DFT results

Calculations on ClMnO<sub>3</sub>Sr<sub>2</sub> [P4/nmm] with PBEsol+DMFT yield a long-time d-shell moment in the paramagnet (maximum over sites) of 3.849 Bohr magnetons and a largest equal-time local magnetic moment of any d shell of 3.932 Bohr magnetons. Calculations on a substitutional P impurity at the C site (P<sub>C</sub>) (9-fold site) in CCrTi [P-62m] (1 in every 9 substituted) with PBEsol+DMFT yield a long-time d-shell moment in the paramagnet (maximum over sites) of 0.617 Bohr magnetons and a largest equal-time local magnetic moment of any d shell of 1.998 Bohr magnetons.